Calculated properties

GGA-PBEsol predicts that InNi₄ (Immm, no. 71) has a formation energy of 0.0 eV per atom.
MACE-MPA-0 (machine-learned potential) gives Sn4GePb3 (P3m1) a Hill-averaged shear modulus GH of 10.29 GPa, a VRH-averaged elastic modulus E of 27.98 GPa, a C11 of 46.42 GPa, a C12 of 26.84 GPa, a C13 of 25.42 GPa and a C33 of 50.83 GPa.